DFT-r2SCAN run on CsRbGeBrCl3 [Imm2] finished: volume = 34.6 Å³/atom
DFT-r2SCAN run on Mo4N3 [Cmmm] finished: volume = 10.9 Å³/atom